First-principles data

formula	symmetry	functional	remark	TO phonon at Γ [cm⁻¹]
scheelite-type SrMoO4	I41/a	PBE0	the highest polar mode's	827